{"compound": "Zr2Sn", "space_group": "P4/nmm", "method": "DFT (PBEsol)", "mean density of states in a window of roughly ±0.2 eV centred on EF [states/eV per atom]": 0.730, "Hill shear modulus [GPa]": 33.45, "isotropic Young's modulus in the Voigt–Reuss–Hill (VRH) scheme [GPa]": 91.08, "elastic stiffness c11 [GPa]": 122.8, "elastic stiffness c12 [GPa]": 110.9, "elastic stiffness c13 [GPa]": 79.08}
{"compound": "Co2PtNi2", "space_group": "R-3m", "method": "r2SCAN+rVV10", "mean density of states in a window of roughly ±0.2 eV centred on EF [states/eV per atom]": 1.039, "spin polarization near EF [%]": -73.37, "max. atomic spin moment ms [μB]": 2.046}
{"compound": "ScAu₃", "space_group": "Pmmn, #59", "method": "WC", "mean density of states in a window of roughly ±0.2 eV centred on EF [states/eV per atom]": 0.411, "Hill shear modulus [GPa]": 49.64, "isotropic Young's modulus in the Voigt–Reuss–Hill (VRH) scheme [GPa]": 133.8, "Poisson's ratio (Hill)": 0.348, "aggregate compressional wave velocity VP [km/s]": 3.773, "S-wave velocity of the polycrystalline material [km/s]": 1.822}
{"compound": "Hf5CN4", "space_group": "C2/m", "system": "(110) surface, 12.1 Å film", "method": "r2SCAN+SOC", "mean density of states in a window of roughly ±0.2 eV centred on EF [states/eV per atom]": 0.281}
{"compound": "CoPdSi", "space_group": "P4/nmm", "system": "(100) surface, 10.5 Å film", "method": "DFT (r2SCAN)", "mean density of states in a window of roughly ±0.2 eV centred on EF [states/eV per atom]": 0.488, "spin polarization near EF [%]": 6.21, "max. atomic spin moment ms [μB]": 1.455}
{"compound": "VSn₂(100) surface", "space_group": "I4/mcm, #140", "system": "10.0 Å thick layer", "method": "DFT (PBEsol)", "mean density of states in a window of roughly ±0.2 eV centred on EF [states/eV per atom]": 1.178}
{"compound": "L10 FeNi(110) surface", "space_group": "P4/mmm, #123", "system": "8.7 Å thick layer", "method": "mBEEF", "mean density of states in a window of roughly ±0.2 eV centred on EF [states/eV per atom]": 0.777, "spin polarization near EF [%]": -62.31, "max. atomic spin moment ms [μB]": 3.103}
{"compound": "Ta₂WS₅Se", "space_group": "Cm, #8", "method": "rVV10", "mean density of states in a window of roughly ±0.2 eV centred on EF [states/eV per atom]": 0.602, "Hill shear modulus [GPa]": 31.64, "isotropic Young's modulus in the Voigt–Reuss–Hill (VRH) scheme [GPa]": 79.49, "Poisson's ratio (Hill)": 0.256}